At the scalar-relativistic r2SCAN level, a single gas-phase pair of neutral Li and Mo atoms (lowest electronic state found, interaction energy divided by the bare nuclear Coulomb repulsion) (remark: not checked against measurements) shows a screening function of the repulsive pair potential at 2.4 Å of -0.000699.